Simulation summary

PBEsol gives Co solute atom at the Σ3 (112) symmetric tilt grain boundary about [1-10] in fcc Cu (solute coverage of one atom per 0.63 nm²) (remark: the same calculation in r2SCAN missed its lab check) a segregation energy at the most stable site, relative to a substitutional site in bulk Cu (negative = favorable segregation) of 0.05 eV.